DFT results

r²SCAN+rVV10 gives RbSbSiS4 (P2_1/m, #11) an atomic volume of 26.5 Å³/atom.

HSE06 gives CsPd2Cl5 (Pnma, #62) a computed smallest direct gap of 2.91 eV and a computed E_g^SOC of 2.86 eV.

r²SCAN predicts that Y5AsS4 (Immm, #71) has an elastic tensor component C44 of 33.4 GPa, an elastic tensor component C55 of 99.2 GPa and an elastic tensor component C66 of 31.7 GPa.

HSE06 predicts that SrCu2OSe (Cmcm, #63) has a computed smallest direct gap of 0.60 eV, a computed E_g^SOC of 0.58 eV and a computed minimum vertical band gap in the presence of SOC of 0.58 eV.

r²SCAN gives Mg2Pd5Pt (Pbam, #55) a bare Drude plasma energy of 5.07 eV, a minimum unscreened plasma energy over polarizations of 4.80 eV, a negative of the ratio of the real to the imaginary part of the permittivity at 633 nm of 0.38, a solar energy absorption of an opaque layer of 31 %, a VLT (10 nm film) of 25 % and a hyperbolic spectral bandwidth Δ(ħω) of 0.00 eV.

r²SCAN+U gives Na2TlCeBr6 (R3, #146) an electron DOS mass m_de of 34 m_e, an electron effective density of states (Nc) at 300 K of 5e+21 cm^-3, a separation between the lowest conduction band and the next one of the same spin of 0.00 eV, an E_CBM(opposite spin) − E_CBM of 0.85 eV, a valence-band density-of-states effective mass of 23 m_e and a valence band effective density of states N_v at 300 K of 2.7e+21 cm^-3.

r²SCAN gives BiAsO4 (I4_1/a, #88) an elastic shear modulus of 43.0 GPa, a Young's modulus of 117 GPa, a Poisson's coefficient ν of 0.36, a mass density of 7.60 g/cm3, a bulk modulus under hydrostatic loading of 141 GPa and an elastic anisotropy (universal index) of 1.8. Experimentally, BiAsO4 (I41/a) has a density of 7.64 g/cm³ (tetrarooseveltite, scheelite type, from X-ray cell).

r²SCAN predicts that LaPd8 (I4/mmm, #139) has a main component V_zz of the EFG tensor at La of 3.09 ×10²¹ V/m², a La-site field-gradient asymmetry parameter of 0.00, a La NQCC (absolute value) of 15.4 MHz and a highest-frequency La NQR line of 3.30 MHz.